r2SCAN+U gives monoclinic CaGaF5 (space group C2/c) (spin polarisation off) a K_0 of 83 GPa. r²SCAN predicts that orthorhombic Mg2InSbSe2 (space group Imm2) has a K_0 of 45 GPa.